Simulation summary

With DFT (PBEsol), we obtain for neutral Ni on the Pt site (NiPt) in tetragonal WPtNi2 in I-4m2 (36-atom supercell) a N(E) within ~0.4 eV of E_F of 0.669 states/eV per atom. With N12, we obtain for an Au-for-Pt substitution (AuPt) in monoclinic Ba2PtZn2 in C2/m (1 out of 6) a N(E) within ~0.4 eV of E_F of 0.660 states/eV per atom. Calculations on the (1 0 0) face of monoclinic Ru2CuAl6 in C2/m (8.4 Å thin film) with DFT (r2SCAN) yield a N(E) within ~0.2 eV of E_F of 0.334 states/eV per atom. With r2SCAN+SOC, we obtain for a Nb-for-vanadium substitution (Nb_V) in rhombohedral Zr2V3Cr in R-3m (1 out of 12) a N(E) within ~0.4 eV of E_F of 1.321 states/eV per atom. Calculations on a Sb-for-Se substitution (SbSe) in trigonal Sn3SeTe2 in P-3m1 (1 out of 4) with MS-PBEl yield a calculated E_gap (HOMO-LUMO) of 0.000 eV. With DFT (PBEsol), we obtain for a neutral Pb-site vacancy (VPb) (site 3 of 3) in orthorhombic Pb4SeTe3 in Pmmm (32-atom supercell, elemental reference states) (remark: doubtful) an energy of formation of 2.1 eV. Calculations on a neutral H-site vacancy (VH) (site 1 of 4) in orthorhombic KH8N3 in C2221 (48-atom supercell) with DFT (PBEsol) yield a total spin magnetic moment of the cell of 1 μ_B and a largest local spin magnetic moment μ_spin of 0.295 μ_B. Calculations on a neutral H interstitial in CsCl2 in I4/mmm (30-atom cell, Cl-rich) with r2SCAN+D4 yield an energy of formation of 2.2 eV. Calculations on tetragonal Ti2Ta2NbRu5 in P4/mmm with MACE-MPA-0 (machine-learned potential) yield a lowest optical-branch frequency at the BZ center (negative for an imaginary mode) of 33.00 cm^-1. With HSE06+D3(BJ), we obtain for monoclinic HfPtSe3Te in Pm a calculated bandgap of 0.5 eV. Calculations on Na substituting for Mg (site 1 of 2) in Mg3In2Ge3N8 in P-4 (1 in 6) with DFT (r2SCAN) yield an energy of substitution of 3.1 eV. Calculations on a sheet of TiBr2 in C2/m (2 layers) with r2SCAN+rVV10+SOC yield a VBM depth below vacuum of 4.5 eV.